Within r²SCAN with spin-orbit coupling, by independent particles and with the shift to G0W0's gap, MgTeCl6 [R3] (gap: G0W0, wavelength: 230, thickness: 500) (remark: rough) is found to have an optical absorption coefficient at 230 nm including spin-orbit coupling of 82.69 per μm.